HSE06 predicts that Ba1 F6 Os1 (#166) has a cell parameter a of 7.573 angstrom, a unit cell dimension c of 7.298 angstrom, a mass density of 6.068 g/cm3, a nearest-neighbor distance averaged over all atoms of 2.051 angstrom and a closest atom–atom distance of 1.940 angstrom.

r2SCAN predicts that the $\mathrm{Fe_{Ga}}$ defect in Au1 Ga2 Se4 (#111) (substituted fraction x = 1/8) has a cell parameter a of 5.348 angstrom, a unit cell dimension c of 6.069 angstrom, an average distance from the impurity site to the 4 nearest atoms of 2.205 angstrom and a relative change in mean atomic volume of -1.008 %.